Calculated properties

DD-PBE0 on HSE06 geometries predicts that Co_In in cubic indium oxide (charge +1, spin 1/2, on the In site with 6 O at a mean 2.18 Å, about S6 symmetry, nucleus: In with 6 O at 2.11 to 2.22 Å, 3.82 Å from the atom with the most spin, mean of 6 alike) has a quadrupolar coupling constant C_Q of ¹¹⁵In of -146 MHz and a ∫(ρ↑ − ρ↓) dV over the atom's Voronoi cell of 0.001 electrons.

HSE06 predicts that Ir_Ga in IGZO [P2/m] (Ga and Zn ordered in rows, charge +3, spin 1/2, about Cs symmetry, nucleus: In with 6 O at 2.15 to 2.33 Å, 3.73 Å from the atom with the most spin) has a quadrupolar coupling constant C_Q of ¹¹⁵In of 217 MHz, a η_EFG of 0.49, a ∫(ρ↑ − ρ↓) dV over the atom's Voronoi cell of -0.001 electrons and a p-projected spin magnetization within the atom's PAW sphere of -0.001 electrons.